DFT results

Task: estimate the PET-OMat-S (machine-learned potential) result for Ru$_3$Ni(110) in Pmmm (4.3 Å film).
Answer: surface formation energy 2.12 J m-2

Task: estimate the PBE+rVV10L result for the (001) surface of Ta in Pm-3n (5.9 Å film) (remark: doubtful: it includes the strain energy of another functional's geometry).
Answer: surface formation energy 3.01 J m-2
As measured, Ta (phase not stated) has a mean surface energy of 2.5 J/m² (at melting point).

Q: What does PBEsol give for the (010) surface of titanium monosilicide (TiSi) in Cmmm (6.2 Å film)?
A: The surface formation energy is 1.35 J m-2.

Q: What does PBE give for the (110) surface of columbium (Nb) in Im-3m (9.4 Å film)?
A: The surface formation energy is 2.07 J m-2.
When Nb (Im-3m) is measured, the mean surface energy is 2.1 J/m² (high temperature, printed temperature unit doubtful).

Q: What does SevenNet-0+D3(BJ) (machine-learned potential) give for Sr$_2$ZrTiO$_6$(100) in I4/m (8.4 Å film)?
A: The surface formation energy is 1.31 J m-2.

Task: estimate the PET-MAD-S 1.6 (machine-learned potential) result for ordered TaAs$_{0.5}$P$_{0.5}$(010) in Imm2 (6.8 Å film).
Answer: surface formation energy 2.63 J m-2

Q: What does PBEsol give for HfMoN$_2$(11-20) in P-6m2 (9.0 Å film)?
A: The surface formation energy is 1.51 J m-2.

Q: What does MACE-MPA-0 (machine-learned potential) give for CdInAlO$_4$(11-20) in R3m (5.0 Å film)?
A: The surface formation energy is 0.91 J m-2.